formula  space group  case  functional  remark  result
Ti5Pb3 intermetallic  P63/mcm  uniaxially strained by +1.2% along [0001]  PET-OMat-S (machine-learned potential)  -  energy difference ΔE with respect to the unstrained lattice 1.343 meV atom⁻¹; uniaxial stress σ (positive in tension) 1.810 GPa
Sr2PdCd intermetallic  P4/mmm  -  r2SCAN  -  V/N 28.9 Å³/atom
C4H12Cl2CoN20  P4nc  at 4 GPa  r2SCAN  doubtful  direction-averaged hole mass m_h (harmonic mean) 1.265 m₀
C5FeSe5  C2/c  -  r2SCAN  -  electron effective mass 2.93 m₀